Calculated properties

Crystal	Space group	Method	Result	experimental value
β-GaSe	P6₃/mmc, No. 194	PBE+D3(BJ)	shear modulus (Hill average) 18.89 GPa; Young's modulus (Hill average) 47.24 GPa; elastic constant C11 92.40 GPa; elastic constant C12 24.70 GPa; elastic constant C13 10.39 GPa	-
K2Sb2ZrS6	P-3	MACE-MPA-0 (machine-learned potential)	shear modulus (Hill average) 12.77 GPa; Young's modulus (Hill average) 33.26 GPa; elastic constant C11 58.89 GPa; elastic constant C12 23.64 GPa; elastic constant C13 13.44 GPa; elastic constant C33 41.29 GPa	-
NbLaBa₂O₆	Fm-3m, No. 225	PET-OMat-S (machine-learned potential)	shear modulus (Hill average) 43.63 GPa; Young's modulus (Hill average) 116.8 GPa; elastic constant C11 231.6 GPa; elastic constant C12 64.13 GPa; elastic constant C44 27.31 GPa; Poisson's ratio (Hill average) 0.338	-
Mg2NbGeO6	R3	MACE-MPA-0 (machine-learned potential)	shear modulus (Hill average) 66.38 GPa; Young's modulus (Hill average) 171.0 GPa; elastic constant C11 249.0 GPa; elastic constant C12 107.2 GPa; elastic constant C13 82.84 GPa; elastic constant C33 185.7 GPa	-
CdS	P63mc	Stillinger-Weber (force field)	shear modulus (Hill average) 41.69 GPa; Young's modulus (Hill average) 101.9 GPa; elastic constant C11 118.8 GPa; elastic constant C12 34.49 GPa; elastic constant C13 30.01 GPa; elastic constant C33 123.2 GPa	CdS (hexagonal, P63mc): shear modulus = 15 GPa (polycrystal, 293 K), Young's modulus = 42 GPa (polycrystal, 293 K)
MoZrN₂	P-6m2, No. 187	PET-OMat-S (machine-learned potential)	shear modulus (Hill average) 82.98 GPa; Young's modulus (Hill average) 222.3 GPa; Poisson's ratio (Hill average) 0.339; longitudinal speed of sound in a polycrystal 7.011 km/s; transverse speed of sound in a polycrystal 3.457 km/s; elastic Debye temperature 493.1 K	-
Ga2AlP3	I-4m2	DFT-PBEsol	shear modulus (Hill average) 50.57 GPa; Young's modulus (Hill average) 126.7 GPa; elastic constant C11 162.5 GPa; elastic constant C12 32.18 GPa; elastic constant C13 62.18 GPa	-
Mg₄PbSe₅	Imm2, No. 44	MACE-MPA-0 (machine-learned potential)	shear modulus (Hill average) 9.76 GPa; Young's modulus (Hill average) 27.08 GPa; Poisson's ratio (Hill average) 0.387; longitudinal speed of sound in a polycrystal 3.663 km/s; transverse speed of sound in a polycrystal 1.572 km/s; elastic Debye temperature 171.3 K	-
ZrTaNb2N4	R-3m	MACE-MPA-0 (machine-learned potential)	shear modulus (Hill average) 72.61 GPa; Young's modulus (Hill average) 202.3 GPa; elastic constant C11 419.9 GPa; elastic constant C12 237.7 GPa; elastic constant C13 296.1 GPa; elastic constant C33 346.2 GPa	-
diamond-cubic Ge	Fd-3m, No. 227	DFT-PBE	shear modulus (Hill average) 43.36 GPa; Young's modulus (Hill average) 105.1 GPa; energy relative to the P63/mmc structure -7.67 meV/atom; Poisson's ratio (Hill average) 0.211; Vickers hardness (empirical estimate) 6.548 GPa; longitudinal speed of sound in a polycrystal 4.854 km/s	shear modulus = 52 GPa (300 K, sqrt(C44(C11-C12)/2) from single-crystal constants), Young's modulus = 138 GPa, Poisson's ratio = 0.27 (diamond, 300 K), Knoop hardness = 800 kgf/mm² (diamond, 298 K), longitudinal speed of sound = 5.41 km/s
Al₄PtCoRu₂	Cmmm, No. 65	MACE-MPA-0 (machine-learned potential)	shear modulus (Hill average) 107.1 GPa; Young's modulus (Hill average) 272.6 GPa; Poisson's ratio (Hill average) 0.273; longitudinal speed of sound in a polycrystal 6.250 km/s; transverse speed of sound in a polycrystal 3.495 km/s; elastic Debye temperature 488.2 K	-
Fe₂Mn	C2/m, No. 12	PET-OMat-S (machine-learned potential)	shear modulus (Hill average) 67.01 GPa; Young's modulus (Hill average) 174.0 GPa; Poisson's ratio (Hill average) 0.298; longitudinal speed of sound in a polycrystal 5.318 km/s; transverse speed of sound in a polycrystal 2.851 km/s; elastic Debye temperature 423.8 K	-
TlCsI₂	P-3m1, No. 164	PET-MAD-S 1.6 (machine-learned potential)	shear modulus (Hill average) 4.90 GPa; Young's modulus (Hill average) 12.98 GPa; elastic constant C11 14.98 GPa; elastic constant C12 10.16 GPa; elastic constant C13 10.14 GPa; elastic constant C33 20.59 GPa	-
RbSrFe4As4	C2/m	SevenNet-l3i5 (machine-learned potential)	shear modulus (Hill average) 25.02 GPa; Young's modulus (Hill average) 66.10 GPa; Poisson's ratio (Hill average) 0.321; longitudinal speed of sound in a polycrystal 3.991 km/s; transverse speed of sound in a polycrystal 2.051 km/s; elastic Debye temperature 254.3 K	-
BiIn₃Pd₈	P-6m2, No. 187	MACE-MPA-0 (machine-learned potential)	shear modulus (Hill average) 21.25 GPa; Young's modulus (Hill average) 60.06 GPa; elastic constant C11 165.6 GPa; elastic constant C12 127.6 GPa; elastic constant C13 63.96 GPa; elastic constant C33 194.6 GPa	-
InN	F-43m	DFT-PBEsol	shear modulus (Hill average) 53.08 GPa; Young's modulus (Hill average) 141.1 GPa; energy relative to the wurtzite structure 10.70 meV/atom; Poisson's ratio (Hill average) 0.329; Vickers hardness (empirical estimate) 8.015 GPa; longitudinal speed of sound in a polycrystal 5.481 km/s	InN (P63mc): Vickers hardness = 11.2 GPa